Computed values

ordered LaNiAs0.5Sb0.25P0.25 (space group Imm2, No. 44) / optB86b-vdW (remark: doubtful: it includes the strain energy of another functional's geometry) / mixing energy relative to La2Ni2AsP and La2Ni2AsSb in the P-6m2 structure: -1.438 meV per atom